First-principles data

Q: What does r2SCAN+U, at the excited state's structure give for Lu₂GaAlO₆ (space group P2₁/c)?
A: The depth of the Eu²⁺ 5d level below the conduction band minimum is -0.20 eV.